| compound | system | theory | remark | result |
|---|---|---|---|---|
| Ge DB backed by three Ge atoms near the Ge(111)/GeO2 interface | 1.0 Å into the Ge from interface 1 | HISS | one site in one model; the same calculation in HSE06 failed its lab check on Si and SiC | energy of the 0/-1 charge transition level above the valence-band maximum of germanium 0.38 eV |
| a Ge dangling bond (backed by two Ge and one O) with P in place of the Ge near the interface of Al2O3 on Ge(001) | 0.8 Å into the Ge from interface 1, the upper (001) face of Ge against Al2O3 | HISS | one site in one model; a metastable level in HSE06; the same calculation in HSE06 missed its lab check | energy of the -1/-2 charge transition level above the valence-band maximum of germanium 0.70 eV |